Computed values

WC predicts that SrNi3O4 (strontium nickel oxide) (space group Cmmm, No. 65) (remark: doubtful: it includes the strain energy of another functional's geometry) has a formation energy of -1.26 eV per atom.

rVV10 predicts that C4H4N8 (space group P21/c, No. 14) has a lowest optical phonon at the zone centre (negative if imaginary) of 45.11 cm⁻¹.